Simulation summary

Within vdW-DF-C09, ordered Cs₀.₅K₁.₅S in P4̄m2 (remark: without LO-TO splitting) is found to have a top zone-centre optical mode of 193 cm-1.
Within DFT-PBEsol, NaSSeY in R3m (remark: without LO-TO splitting) is found to have a top zone-centre optical mode of 258 cm-1.
intermetallic Ba₄Mg₃Li in P4/mmm was studied in DFT-PBEsol (remark: without LO-TO splitting), where its top zone-centre optical mode equals 219 cm-1.
tungsten titanium selenide (W₂TiSe₆) in P6̄m2 was studied in GFN1-xTB (tight binding) (remark: doubtful: it relaxed to a cell whose proportions differ from the given one's by over 8%; without LO-TO splitting), where its top zone-centre optical mode equals 305 cm-1.
intermetallic MnAu₉Pt₂ in P4/mmm was studied in PET-OMat-S (machine-learned potential) (remark: without LO-TO splitting), where its top zone-centre optical mode equals 156 cm-1.
Within rVV10, C₃S₈ in P1̄ (2 GPa) (remark: without LO-TO splitting) is found to have a top zone-centre optical mode of 1401 cm-1.
Within PET-OMat-S (machine-learned potential), intermetallic Sc₅Ag₄Tl in P4/mmm (remark: without LO-TO splitting) is found to have a top zone-centre optical mode of 201 cm-1.
intermetallic ScHf₂Fe₉ in R3̄m was studied in PET-OMat-S (machine-learned potential) (remark: without LO-TO splitting), where its top zone-centre optical mode equals 350 cm-1.
Within DFT-PBEsol, manganese germanide (Mn₅Ge) in R32 (remark: not the ground state; without LO-TO splitting) is found to have a top zone-centre optical mode of 321 cm-1.
Within PET-OMAD-S (machine-learned potential), lanthanum copper silicide (La₂CuSi₂) in C2/m (remark: without LO-TO splitting) is found to have a top zone-centre optical mode of 390 cm-1.
Within PET-OMat-S (machine-learned potential), intermetallic Zr₂IrRh₃ in R3̄m (remark: without LO-TO splitting) is found to have a top zone-centre optical mode of 298 cm-1.
Within PET-OMat-S (machine-learned potential), NiCr2TiSe6 in R3 (remark: without LO-TO splitting) is found to have a top zone-centre optical mode of 259 cm-1.
intermetallic Au₄Ni₃ in Cm was studied in PET-OMat-S (machine-learned potential) (remark: without LO-TO splitting), where its top zone-centre optical mode equals 192 cm-1.
Mn2Pt2Ni5 in C2/m was studied in MACE-MPA-0 (machine-learned potential) (remark: without LO-TO splitting), where its top zone-centre optical mode equals 258 cm-1.
Within DFT-PBEsol, Cr5Al in C2/m (remark: without LO-TO splitting) is found to have a top zone-centre optical mode of 414 cm-1.
MgSn3S4 in R-3m was studied in SevenNet-l3i5 (machine-learned potential) (remark: without LO-TO splitting), where its top zone-centre optical mode equals 257 cm-1.
Within PET-OMat-S (machine-learned potential), tantalum niobium titanium nitride (Ta₂Nb₂TiN₅) in P6̄m2 (remark: without LO-TO splitting) is found to have a top zone-centre optical mode of 644 cm-1.
Within MACE-MPA-0+D3(BJ) (machine-learned potential), Mg₂Mn₂S₃Te in R3m (remark: without LO-TO splitting) is found to have a top zone-centre optical mode of 336 cm-1.
Within DFT-PBEsol, potarite (PdHg) in P4/mmm (+4.5% shear strain between [100] and [001]) (remark: without LO-TO splitting) is found to have a top zone-centre optical mode of 175 cm-1.
Within PET-OMat-S (machine-learned potential), VMoSi in Pnma (remark: without LO-TO splitting) is found to have a top zone-centre optical mode of 480 cm-1.
CoO₂Se₂Sr₂Zn in P3m1 was studied in MACE-MPA-0 (machine-learned potential) (remark: without LO-TO splitting), where its top zone-centre optical mode equals 545 cm-1.
gallium aluminum arsenide (Ga₂AlAs₃) in I4̄m2 (biaxially strained by -2.4% in the (001) plane) was studied in PET-OMat-S (machine-learned potential) (remark: without LO-TO splitting), where its top zone-centre optical mode equals 377 cm-1.
Within PET-OMat-S (machine-learned potential), Sr6SbP5 in P31m (remark: without LO-TO splitting) is found to have a top zone-centre optical mode of 332 cm-1.
GeO₃Si in P2/c (in the SnSiO₃ lattice) was studied in DFT-PBEsol (remark: without LO-TO splitting), where its top zone-centre optical mode equals 1148 cm-1.